Simulation summary

compound & space group & method & result & expt. \\
\hline
half-Heusler TiIrAs & - & DFT (LDA) & elastic constant C44 83.70 GPa; Poisson's ratio (Hill average) 0.346; longitudinal speed of sound in a polycrystal 5.215 km/s; transverse speed of sound in a polycrystal 2.532 km/s; elastic Debye temperature 332.5 K & - \\
fcc calcium metal & Fm-3m, #225 & DFT-r2SCAN & elastic constant C44 16.80 GPa; Poisson's ratio (Hill average) 0.286 & C44 = 16 GPa, Poisson's ratio = 0.31 (348 K) \\